Be4PtRe (No. 216) was studied in DFT-r2SCAN, where its modulus of rigidity (G) equals 100 GPa and its Young modulus equals 260 GPa. Within DFT-HSE06, Cu9Cd3SnSb3S13 (R3c) is found to have a volume of 20.9 Å³ per atom. Within r2SCAN+rVV10, Ga14Au8K (No. 107) is found to have a density of 9.76 g/cc, a signed distance to the hull of all other phases (positive above) of 24 meV/atom, a cohesion energy of 3.43 eV/atom and a DOS at EF of 0.30 per eV per atom. Cs12Li5AuTa6O24 (Cm) was studied in r2SCANh, of the electrons alone, at long wavelengths, where its n equals 1.677 and its refractive index anisotropy (Δn) equals 0.013.